DFT results

EAM (force field) gives PtNiCuAl3 (P3m1) (-1.2% uniaxial strain along [1-100]) a strain energy per atom of -1.513 meV atom⁻¹ and an axial stress under uniaxial loading (tensile positive) of 2.194 GPa. PBEsol predicts that YSc3Al4Ge4 (Cm) has a volume per atom of 18 A^3/atom.